First-principles data

PBEsol predicts that Ni substituting for Fe (4-fold site) in magnetite (Fe3O4) (space group Fd-3m) (1 in 12) has a density of states within about 0.4 eV of the Fermi level of 0.660 states/eV per atom, a spin polarisation near the Fermi level of -27.27 %, a net spin moment of the cell of 17.79 μB and a largest spin moment on one atom of 3.427 μB.

MACE-MPA-0 (machine-learned potential) gives Cd1 S1 Se2 Zn2 (space group P1, No. 1) a volume of 24.5 Å³/atom.

PBEsol predicts that Al2 Nb1 O8 Ta1 (space group Cm, No. 8) (remark: doubtful: the cell and its end members may not have kept one structure) has an energy of mixing from AlTaO4 and AlNbO4 in the Cmc21 structure of 1.204 meV/atom.

PBEsol gives Na2 Nb1 S6 Ta1 (space group R3, No. 146) an electron effective mass of 0.76 m_e.

r²SCAN predicts that the point defect Sb_Ge (site 4 of 4) in Ge6 Si5 Sn1 (space group Pmm2, No. 25) (1 in every 12 substituted) (remark: doubtful: it includes the strain energy of another functional's geometry) has a substitution energy of 0.91 eV.

PBEsol predicts that CoSi2 (space group P4/mmm) has a formation energy of -0.43 eV/atom. Experimentally, CoSi2 (Fm-3m) has a formation enthalpy of -24.6 kcal/mol (298 K).

PBE predicts that Cu1 Pt1 S1 Te1 (space group I4̄m2, No. 119) (remark: doubtful: it includes the strain energy of another functional's geometry) has a formation energy of 0.01 eV/atom.

PBE+D3(BJ) gives the point defect Sb_S (site 1 of 2) in 3R-WS₂ (space group R3m, No. 160) (12.5% Sb-doped) a calculated widest gap near the Fermi level of 0.713 eV and a calculated gap between filled and empty levels of 0.000 eV. In experiments on undoped WS2 (3R, R3m), the optical gap is 2.07 eV.